DFT results

* CsO₃Br (R3m, No. 160): BLYP calculated Eg (direct) 4.435 eV
* Y₂CN₂O₂ (P3̄m1, No. 164), +1.5% isotropic strain within the (0001) plane: DFT-PBEsol calculated Eg (direct) 3.820 eV
* HgMoO₄ (C2/c, No. 15), ε_[100] = +0.8%, uniaxial: DFT-r2SCAN calculated Eg (direct) 2.786 eV
* CdHgSTe (Pmm2): DFT-HSE06 calculated Eg (direct) 0.478 eV
* KTlH₂Br₄ (I422, No. 97), same cell size and shape as KTlH₂Cl₄: DFT-r2SCAN calculated Eg (direct) 3.846 eV
* GeSi₅ (Imm2, No. 44), external pressure of 2 GPa: HSE12s calculated Eg (direct) 1.581 eV
* KNa₂Au₃P₂ (R3̄m, No. 166), shear strain of +4.5% between the [11̄00] and [0001] directions: DFT-HSE06 calculated Eg (direct) 1.196 eV, total energy per atom referenced to zero strain 2.133 meV per atom, shear stress σs 0.640 GPa
* InGaYP₃ (P6₃mc, No. 186): r2SCAN+rVV10 calculated Eg (direct) 0.987 eV
* CsMg₃ZnPAs₂ (Pmm2, No. 25): DFT-HSE06 calculated Eg (direct) 1.790 eV
* LiBiSSe (R3m, No. 160): DFT-HSE06 calculated Eg (direct) 1.833 eV
* ScRhZn₄ (F4̄3m, No. 216), ε_[001] = -1.2%, uniaxial: sX-LDA calculated Eg (direct) 0.639 eV
* Mg₃HgS₄ (Cmmm, No. 65): rMGGAC calculated Eg (direct) 1.357 eV
* B3PAsSb (Cm), +0.8% uniaxial strain along [100]: DFT-HSE06 calculated Eg (direct) 1.677 eV
* Sr₂Bi₂O₂S₃ (C2/m, No. 12): DD-r2SCANH+SOC calculated Eg (direct) 2.020 eV
* Cu₂YGaSe₄ (I4̄2m, No. 121), same cell size and shape as Cu₂InGaSe₄: DFT-HSE06 calculated Eg (direct) 2.170 eV
* CSe (Pnma, No. 62), external pressure of 1 GPa: DD-r2SCANH calculated Eg (direct) 3.776 eV